DFT results

| Crystal | System | Functional | Remark | Result |
|---|---|---|---|---|
| interstitial O near the interface of SiO2 on Si(001) under 1.5% biaxial compression | 0.1 Å into the Si from interface 1, bonded to 2 Si at charge 0, bonded to 2 Si at charge -2 | TASK | one site in one model; a metastable level in HSE06; its rebonding leaves an atom further out short of a bond; the same calculation in HSE06 missed its lab check | -1/-2 trap level above the silicon valence band edge 0.78 eV |
| interstitial H near the interface of HfO2/SiO2 on Si(001) | 4.8 Å into the amorphous HfO2 from interface 2, the first interface of SiO2 with HfO2, bonded to 1 O at charge +1, bonded to 3 Hf at charge -1 | r²SCAN | one site in one model; one charge is only metastable; the H stays a proton, with its electrons on the stack's own atoms; the same calculation in HSE06 missed its lab check | +1/0 trap level above the silicon valence band edge 1.21 eV; 0/-1 trap level above the silicon valence band edge -1.40 eV |